1. TiPtAuCu (I-4m2), neutral Au vacancy, 32-atom cell: DFT (r2SCAN) density of electronic states g(E) within roughly 0.4 eV on either side of the Fermi level 0.589 states/eV per atom
2. WTi2 (P-3m1), neutral Ti vacancy (V(Ti)), 27-atom simulation cell: hybrid DFT (HSE06) density of electronic states g(E) within roughly 0.4 eV on either side of the Fermi level 0.946 states/eV per atom
3. rocksalt CrN (Fm-3m), Al substitutional on Cr (Al(Cr)), on 1 of 16 sublattice sites: DFT (PBEsol) (remark: not the ground state) density of electronic states g(E) within roughly 0.4 eV on either side of the Fermi level 0.929 states/eV per atom, spin polarisation of the electronic states near the Fermi level 50.00 %, total spin moment ms of the cell 28.6 μ_B, highest spin magnetic moment among all atomic sites 1.783 μ_B
4. alpha-MoFeO4: DFT (PBEsol) density of electronic states g(E) within roughly 0.4 eV on either side of the Fermi level 0.369 states/eV per atom, spin polarisation of the electronic states near the Fermi level -99.45 %, highest spin magnetic moment among all atomic sites 3.413 μ_B
5. RuV15 (Pm-3m), Fe substitutional on vanadium (Fe(V)) (site 4 of 4), on 1 of 30 sublattice sites: OFR2 density of electronic states g(E) within roughly 0.4 eV on either side of the Fermi level 1.366 states/eV per atom
6. CuCdBi (F-43m): MS-PBEl density of electronic states g(E) within roughly 0.4 eV on either side of the Fermi level 0.337 states/eV per atom
7. Ir2Ru3 (P-6m2), Au substitutional on Ir (Au(Ir)) (site 1 of 2), 25% Au-doped: DFT (LDA) density of electronic states g(E) within roughly 0.4 eV on either side of the Fermi level 0.921 states/eV per atom
8. ScZr2P (Cmcm), Sb substituting for P, 1 in 6: DFT (r2SCAN) density of electronic states g(E) within roughly 0.4 eV on either side of the Fermi level 0.821 states/eV per atom
9. VNbTa2N4 (Pmm2): DFT (PBEsol) density of electronic states g(E) within roughly 0.4 eV on either side of the Fermi level 0.140 states/eV per atom
10. BaAg3In4 (P4/mmm), neutral In vacancy, 32-atom cell: r²SCAN+SOC density of electronic states g(E) within roughly 0.4 eV on either side of the Fermi level 0.431 states/eV per atom
11. ZnMg2Ba3 (P4/mmm): optB88-vdW density of electronic states g(E) within roughly 0.4 eV on either side of the Fermi level 0.957 states/eV per atom
12. Al3PdCo2Zr3 (P31m), neutral antisite Pd on the Al sublattice (Pd(Al)), 27-atom simulation cell: DFT (PBEsol) density of electronic states g(E) within roughly 0.4 eV on either side of the Fermi level 0.673 states/eV per atom
13. SnNb6S8 (P-3): HSE03 density of electronic states g(E) within roughly 0.4 eV on either side of the Fermi level 0.163 states/eV per atom
14. Al5AsTeSe3 (Imm2): r²SCAN-L density of electronic states g(E) within roughly 0.4 eV on either side of the Fermi level 0.342 states/eV per atom
15. Mn3N2 (I4/mmm), Ag substitutional on Mn (Ag(Mn)) (5-fold site), on 1 of 24 sublattice sites: DFT (PBEsol) density of electronic states g(E) within roughly 0.4 eV on either side of the Fermi level 0.626 states/eV per atom, spin polarisation of the electronic states near the Fermi level 9.58 %, total spin moment ms of the cell 1.814 μ_B, highest spin magnetic moment among all atomic sites 2.690 μ_B
16. CoMoNbTi (F-43m): MS-B86bl density of electronic states g(E) within roughly 0.4 eV on either side of the Fermi level 0.662 states/eV per atom
17. Pd2Ag2Al (I4/mmm), neutral Ag vacancy, 25-atom cell: DFT (PBEsol) density of electronic states g(E) within roughly 0.4 eV on either side of the Fermi level 0.258 states/eV per atom
18. Zn6TiZr5 (Cmmm), neutral Zn vacancy (V(Zn)) (next to 1 Ti, 6 Zn and 7 Zr), 36-atom simulation cell: DFT (r2SCAN) density of electronic states g(E) within roughly 0.4 eV on either side of the Fermi level 0.617 states/eV per atom
19. Zr3O (R-3c), Co substitutional on Zr (Co(Zr)), on 1 of 24 sublattice sites: DFT (r2SCAN) density of electronic states g(E) within roughly 0.4 eV on either side of the Fermi level 0.592 states/eV per atom, spin polarisation of the electronic states near the Fermi level 2.83 %, total spin moment ms of the cell 1.319 μ_B, highest spin magnetic moment among all atomic sites 1.715 μ_B
20. Ti10CuSb5 (C2), neutral H interstitial, 32-atom cell: DFT (r2SCAN) density of electronic states g(E) within roughly 0.4 eV on either side of the Fermi level 0.814 states/eV per atom
21. delta-Pd2Al3 (P-3m1), Sb substituting for Pd, 1 in 12: optPBE-vdW density of electronic states g(E) within roughly 0.4 eV on either side of the Fermi level 0.248 states/eV per atom
22. Mg4PbP2As2 (P4/mmm), neutral Pb interstitial, 36-atom cell: DFT (PBEsol) density of electronic states g(E) within roughly 0.4 eV on either side of the Fermi level 0.409 states/eV per atom
23. Hf6N5 (C2/m): hybrid DFT (HSE06) density of electronic states g(E) within roughly 0.4 eV on either side of the Fermi level 0.297 states/eV per atom
24. CuNpCsS3 (Cmcm): DFT (PBEsol) density of electronic states g(E) within roughly 0.4 eV on either side of the Fermi level 0.991 states/eV per atom, spin polarisation of the electronic states near the Fermi level 99.99 %, highest spin magnetic moment among all atomic sites 2.917 μ_B